ordered Zn3Si0.5Ge0.5O in No. 44 | LDA (remark: doubtful: it includes the strain energy of another functional's geometry) | enthalpy of formation -0.26 eV/atom
VNbO4 in I41md | PBE | enthalpy of formation -2.54 eV/atom
Ti2CoCu in P4/mmm | revPBE (remark: doubtful: it includes the strain energy of another functional's geometry) | enthalpy of formation -0.15 eV/atom
Ag2V3Sr2O10 in No. 42 | PBE+U | enthalpy of formation -2.26 eV/atom
AlLaLu2O6 in No. 87 | r²SCAN+rVV10 (remark: doubtful: it includes the strain energy of another functional's geometry) | enthalpy of formation -3.25 eV/atom
Al2Co3Ni3 in No. 187 | PBEsol | enthalpy of formation -0.29 eV/atom
SnMgSe2 in No. 129 | r²SCAN+rVV10 | enthalpy of formation -0.68 eV/atom
Ti4SiN3 in No. 194 | PBEsol | enthalpy of formation -1.67 eV/atom
ZnSrOTe in No. 63 | PBE (remark: doubtful: it includes the strain energy of another functional's geometry) | enthalpy of formation -1.35 eV/atom
ordered K0.5Na0.5HS in No. 6 | PBE | enthalpy of formation -0.71 eV/atom
ordered GeS0.125Se0.375Te0.5 in No. 12 | PET-MAD-S 1.6 (machine-learned potential) | enthalpy of formation -0.06 eV/atom
CdMg3Se2Te2 in Pm | BLYP+D3 (remark: doubtful: it includes the strain energy of another functional's geometry) | enthalpy of formation -1.10 eV/atom